Calculated properties

Task: estimate the DFT (LDA) result for HgSbP [R3m] (remark: doubtful: it includes the strain energy of another functional's geometry).
Answer: formation energy 0.15 eV atom⁻¹

Q: What does DFT-PBEsol give for rhombohedral Ag₂AlPdSc₄ [R3̄m]?
A: The mean atomic volume is 18.8 Å^3/atom.